Calculated properties

[LC-ωPBE-D3(BJ)/SMD//B3LYP-D4] H3O⁺-assisted cleavage of the Si–O bond by H3PO4 in water for the Si(OH)F2-OSiH3 cluster model of SiO2, 3 further explicit waters, etchant at 1 mol/L, its parts already together, associative path (remark: this method missed its lab check): overall free-energy barrier ΔG‡ (25 °C, largest climb from the reactants or any earlier minimum) = 55.8 kJ/mol, lg(k/s⁻¹) per bond from Eyring theory at 25 °C and c(preassociated etchant) = 1 mol/L = 3.0
[PBE0-D3(BJ)/SMD//B3LYP-D4] oxidation of the germanium model compound GeF3–GeH3 at its Ge–Ge bond with AcOOH in water, 3 further explicit waters, etchant at 1 mol/L, an alternative to the lowest path found, multistep oxidation (remark: this method missed its lab check; ωB97M-V's barriers for Ge and SiGe are far above those from measured etch rates): overall free-energy barrier ΔG‡ (25 °C, largest climb from the reactants or any earlier minimum) = 71.9 kJ/mol
[LC-ωPBE-D3(BJ)/SMD//B3LYP-D4] aqueous oxidation of the Si-Si bond of Si(OH)-Si across the dimer of a nine-atom cage cut from Si(100) and capped with H (a cluster model of silicon) by HO2⁻, 3 further explicit waters, etchant at 1 mol/L, multistep oxidation (remark: this method missed its lab check): overall free-energy barrier ΔG‡ (25 °C, largest climb from the reactants or any earlier minimum) = 55.1 kJ/mol, log10 of the Eyring rate constant per bond (s⁻¹) at 25 °C and 1 M etchant = 3.1
[LC-ωPBE-D3(BJ)/SMD//B3LYP-D4] aqueous-phase scission of the Si-O linkage by H3PO4 in the Si(CH3)(OH)2-OSi(OH)3 cluster representing a low-κ SiCOH dielectric, 3 further explicit waters, etchant at 1 mol/L, a second alternative to the lowest path found, associative path (remark: this method missed its lab check): overall free-energy barrier ΔG‡ (25 °C, largest climb from the reactants or any earlier minimum) = 95.2 kJ/mol
[DLPNO-CCSD(T)/CBS//B3LYP-D4 plus ωB97M-V/SMD solvation] cleavage of the Ge–Si bond by aqueous F⁻ in the GeF3-SiH3 cluster model of SiGe, 3 further explicit waters, etchant at 1 mol/L, associative path (remark: this method missed its lab check; ωB97M-V's barriers for Ge and SiGe are far above those from measured etch rates): overall free-energy barrier ΔG‡ (25 °C, largest climb from the reactants or any earlier minimum) = 177.2 kJ/mol, log10 of the Eyring rate constant per bond (s⁻¹) at 25 °C and 1 M etchant = -18.3
[PBE0-D3(BJ)/SMD//B3LYP-D4] Si-N bond breaking by HF(aq) in SiCN modeled as a Si(CH2SiH3)(OH)2-NHSiH3 cluster, 3 further explicit waters, etchant at 1 mol/L, associative path (remark: this method missed its lab check; ωB97M-V's Si-N barriers are far below those from measured etch rates): overall free-energy barrier ΔG‡ (25 °C, largest climb from the reactants or any earlier minimum) = 55.2 kJ/mol, log10 of the Eyring rate constant per bond (s⁻¹) at 25 °C and 1 M etchant = 3.1
[ωB97M-V/C-PCM//B3LYP-D4] aqueous cleavage of the Si-O bond of SiF3-OSO2OH (a cluster model of SiO2 in sulfuric acid) by HF, 3 further explicit waters, etchant at 1 mol/L, an alternative to the lowest path found, associative path (remark: this method missed its lab check): overall free-energy barrier ΔG‡ (25 °C, largest climb from the reactants or any earlier minimum) = 28.6 kJ/mol
[r²SCAN-D4/SMD//B3LYP-D4] aqueous oxidation of the Si-Si bond of SiF-Si at a corner of a ten-atom cage cut from silicon and capped with H, as on a (111) face (a cluster model of silicon) by HO2⁻, 3 further explicit waters, etchant at 1 mol/L, multistep oxidation (remark: this method missed its lab check): overall free-energy barrier ΔG‡ (25 °C, largest climb from the reactants or any earlier minimum, even an off-pathway one) = 61.3 kJ/mol, log10 of the Eyring rate constant per bond (s⁻¹) at 25 °C and 1 M etchant = 2.1
[DLPNO-CCSD(T)/CBS//B3LYP-D4 plus ωB97M-V/SMD solvation] attack of H3PO4(aq) that breaks the Si–N bond of SiF3-NHSiH3 (a cluster representing silicon nitride), 3 further explicit waters, etchant at 1 mol/L, associative path (remark: this method missed its lab check; ωB97M-V's Si-N barriers are far below those from measured etch rates): overall free-energy barrier ΔG‡ (25 °C, largest climb from the reactants or any earlier minimum) = 43.4 kJ/mol, log10 of the Eyring rate constant per bond (s⁻¹) at 25 °C and 1 M etchant = 5.2
[ωB97M-V/C-PCM//B3LYP-D4] the aqueous cleavage of the Si-N bond of Si(OH)2-NH in the ring Si(OH)2NH(SiH2NH)2 (a cluster model of silicon nitride) by HF2⁻, 3 further explicit waters, etchant at 1 mol/L, associative path (remark: this method missed its lab check; ωB97M-V's Si-N barriers are far below those from measured etch rates): overall free-energy barrier ΔG‡ (25 °C, largest climb from the reactants or any earlier minimum) = 67.0 kJ/mol, log10 of the Eyring rate constant per bond (s⁻¹) at 25 °C and 1 M etchant = 1.0
[PBE0-D3(BJ)/SMD//B3LYP-D4] aqueous oxidation of the Si-H bond of Si-H at a corner of a ten-atom cage cut from silicon and capped with H, as on a (111) face (a cluster model of silicon) by HO2⁻, 3 further explicit waters, etchant at 1 mol/L, multistep oxidation (remark: this method missed its lab check): overall free-energy barrier ΔG‡ (25 °C, largest climb from the reactants or any earlier minimum) = 72.6 kJ/mol, log10 of the Eyring rate constant per bond (s⁻¹) at 25 °C and 1 M etchant = 0.1
[LC-ωPBE-D3(BJ)/SMD//B3LYP-D4] the aqueous cleavage of the Si-O bond of Si(OH)3-OSiH3 (a cluster model of SiO2) by NH2OH (by its O), 3 further explicit waters, etchant at 1 mol/L, an alternative to the lowest path found, associative path (remark: this method missed its lab check): overall free-energy barrier ΔG‡ (25 °C, largest climb from the reactants or any earlier minimum) = 90.4 kJ/mol
[ωB97M-V/SMD//B3LYP-D4] aqueous cleavage of the Si-N bond of Si(OH)3-N(SiH3)2 (a cluster model of silicon nitride) by NH2OH (by its O), 3 further explicit waters, etchant at 1 mol/L, associative path (remark: this method missed its lab check; ωB97M-V's Si-N barriers are far below those from measured etch rates): overall free-energy barrier ΔG‡ (25 °C, largest climb from the reactants or any earlier minimum) = 83.1 kJ/mol, log10 of the Eyring rate constant per bond (s⁻¹) at 25 °C and 1 M etchant = -1.8, log10 k_Eyring (second order, per bond, k in L mol⁻¹ s⁻¹, dilute limit, 25 °C) = -1.8
[PBE0-D3(BJ)/SMD//B3LYP-D4] cleavage of the Si–O bond by aqueous OH⁻ in the Si(OH)3-OSiH3 cluster model of SiO2, 4 further explicit waters, etchant at 1 mol/L, associative path (remark: this method missed its lab check): overall free-energy barrier ΔG‡ (25 °C, largest climb from the reactants or any earlier minimum) = 69.9 kJ/mol, log10 of the Eyring rate constant per bond (s⁻¹) at 25 °C and 1 M etchant = 0.5
[ωB97M-V/SMD//B3LYP-D4] oxidation of the Si-Si linkage in SiH2(SiH3)-SiH3 (a molecular model of silicon) in aqueous media with Cl2 as the oxidant, 3 further explicit waters, etchant at 1 mol/L, one-step oxidation (remark: this method missed its lab check): overall free-energy barrier ΔG‡ (25 °C, largest climb from the reactants or any earlier minimum) = 101.6 kJ/mol, log10 of the Eyring rate constant per bond (s⁻¹) at 25 °C and 1 M etchant = -5.0, log10 k_Eyring (second order, per bond, k in L mol⁻¹ s⁻¹, dilute limit, 25 °C) = -5.0
[LC-ωPBE-D3(BJ)/SMD//B3LYP-D4] H3O⁺-assisted cleavage of the Si–O bond by H3PO4 in water for the Si(OH)3-OSi(OH)3 cluster model of SiO2, 3 further explicit waters, etchant at 1 mol/L, its parts already together, associative path (remark: this method missed its lab check): overall free-energy barrier ΔG‡ (25 °C, largest climb from the reactants or any earlier minimum) = 59.4 kJ/mol, lg(k/s⁻¹) per bond from Eyring theory at 25 °C and c(preassociated etchant) = 1 mol/L = 2.4